Calculated properties

| Compound | Functional | Remark | Result |
|---|---|---|---|
| film of cubic ScPtSb(110) on orthorhombic MoO3(100) | r²SCAN+rVV10 | - | work of separation 1.41 J/m²; shortest distance across 1.98 Å; interface dipole -2.37 eV |
| BeCu–GaN(10-10) interface | r²SCAN with HSE06 band edges | this method failed its lab check | electron barrier 1.03 eV; hole barrier 2.12 eV |
| a-SiO2/largely crystalline HfO2 stack with a dipole layer of 75% P/25% Ga oxide | r²SCAN with HSE06's opening | a learned potential made the glass | computed slab gap 4.871 eV |
| film of tetragonal TaAs(103) on orthorhombic Sr2Ge(001) | r²SCAN+rVV10 | this method failed a lab check: work of separation | work of separation 1.57 J/m² |
| MoTeS/ZrSSe vdW heterojunction | HSE06 with r²SCAN's spin-orbit shift | - | computed lower sheet's gap 1.376 eV; computed upper sheet's gap 1.490 eV |
| Ni on c-BN(110) | r²SCAN | - | interface energy 3.76 J/m² |
| cubic ZrO2(110)/foordite SnNb2O6(100) | r²SCAN+rVV10 with HSE06 band edges | - | valence offset (film less substrate) -1.14 eV; conduction offset (film less substrate) 1.38 eV |
| Mo(110) on YF3(111) (β-YF3 structure) | r²SCAN+rVV10 with HSE06 band edges | - | electron barrier 3.67 eV |
| film of tetragonal NbP(103) on fluorite CaF2(111) | r²SCAN+rVV10 | - | shortest distance across 2.10 Å; interface dipole 1.26 eV |
| BaZrO3/SrZr0.75Sn0.25O3 on SrZr0.75Sn0.25O3(001) | a dielectric-dependent hybrid+SOC | this method failed a lab check: barrier for electrons | electron barrier from the first layer into the second 0.782 eV |
| In0.3125Al0.6875As0.5P0.5/GaAs0.625P0.375 heterojunction, coherently strained to (001)-oriented GaAs | HSE06+SOC | - | electron barrier from the first layer into the second 0.029 eV; hole barrier from the first layer into the second -0.406 eV; computed first layer's gap 1.983 eV; computed second layer's gap 1.605 eV |
| film of zinc-blende AlSb(110) on orthorhombic Gd3NbO7(100) | r²SCAN+rVV10 | - | work of separation 1.48 J/m²; shortest distance across 1.74 Å; interface dipole 3.90 eV |